Calculated properties

Within DFT-PBEsol, a (100)-oriented film of ZrPd2Zn2 (about 11 Å thick (on the ordered crystal's own axes)) is found to have a density of states within about 0.2 eV of the Fermi energy of 0.694 states/eV per atom.

orthorhombic Sc2AgAuSn2S8 (Imm2, no. 44) was studied in DFT-PBEsol, where its volume equals 21.5 A^3/atom.